Simulation summary

formula  symmetry  system  functional  remark  result
orthorhombic ordered CaZn₂Ga₁.₅Al₀.₅  C222, #21  Pb substituting for Ga (5-fold site), 1 in 9  HSE06 hybrid DFT  -  substitution energy 0.5 eV
Zr5Ge3  Fmmm  neutral H interstitial, 32-atom cell  r2SCAN meta-GGA  -  maximum change in position of a host atom 0.037 Å
rhombohedral Ba₃SeO₆  R3̄, #148  Sr substituting for Ba (6-fold site), 1 in 9  r2SCAN meta-GGA  -  lattice parameter a 6.036 Å; c-axis lattice parameter 14.72 Å; average bond length at the dopant site (6 nearest neighbors) 2.408 Å; change in cell volume per atom -2.236 %
orthorhombic AuAg₃Pd₂Cr₂  Fmmm, #69  -  SevenNet-l3i5 (machine-learned potential)  doubtful: it relaxed to a cell whose proportions differ from the given one's by over 8%  bulk elastic modulus 114 GPa
tetragonal MoTiSr₂O₆  P4/mmm, #123  -  OFR2  -  DOS within ~0.4 eV of E_F 0.283 states/eV per atom
rhombohedral BiCuSr  R3m, #160  (112̄0)-oriented surface, 9.1 Å film  r2SCAN meta-GGA  -  average nearest-neighbor distance ⟨d_NN⟩ 2.789 Å; separation of the film's two opposite outermost atomic planes 7.307 Å; minimum interatomic distance 2.551 Å
trigonal Al₂Pt₂MgCa  P3̄m1, #164  In substituting for Al, 1 in 12  MS2  doubtful: it includes the strain energy of another functional's geometry  substitution energy 0.4 eV
orthorhombic Ga₂PdY  Cmcm, #63  neutral Pd vacancy, 32-atom cell, from the pure elements  HSE06 hybrid DFT  doubtful: it includes the strain energy of another functional's geometry  energy of formation 2.9 eV
Y2Ni4AuAs3  P-4m2  neutral Y vacancy, 30-atom cell, from the pure elements  r2SCAN+rVV10  -  energy of formation 4.5 eV
CaMnRuGe2  I-4m2  -  DFT (PBEsol)  -  elastic modulus C13 77.18 GPa; elastic modulus C33 166.2 GPa; elastic modulus C44 59.37 GPa; maximum atom-resolved spin moment 2.712 μB; isotropic Poisson ratio (VRH) 0.291; polycrystalline longitudinal sound velocity 5.140 km s⁻¹
orthorhombic ordered PbSe₀.₅Te₀.₅  Pmmn, #59  (100)-oriented surface, 13.3 Å film  r2SCAN meta-GGA  doubtful  specific surface energy 0.3 J/m2
tetragonal MoBaO₄  -  Gd substituting for Mo, 1 in 4  HSE06 hybrid DFT  -  calculated E_LUMO − E_HOMO 2.227 eV; total spin magnetic moment of the cell 4 μB; maximum atom-resolved spin moment 6.772 μB
tetragonal NiPd₃  I4/mmm, #139  -  vdW-DF-cx  -  total magnetic moment per atom 0.4 μB per atom
Zr4GaAl  P4/mcc  neutral Ga vacancy, 24-atom cell  WC  -  DOS within ~0.4 eV of E_F 1.148 states/eV per atom
orthorhombic CrLaS₃  Pnma, #62  (001)-oriented surface, 13.0 Å film  HISS  -  E_vac − E_VBM 5.4 eV
monoclinic ordered CaBiO₂I₀.₂₅Br₀.₇₅  Cm, #8  -  DFT (PBEsol)  -  directional harmonic mean hole mass ⟨1/m_h*⟩⁻¹ 1.785 m_0; ΔE_mix vs. Cmcm CaBiO₂I and Cmcm CaBiO₂Br 2.913 meV/atom